Computed values

compound	symmetry	functional	remark	energy of mixing ΔE_mix (reference states: Cd2PbO4 and Mg2PbO4, both in space group Fd-3m) [meV per atom]
orthorhombic MgCdPbO4	Imma	PBE+D3(BJ)	doubtful: it includes the strain energy of another functional's geometry	35.97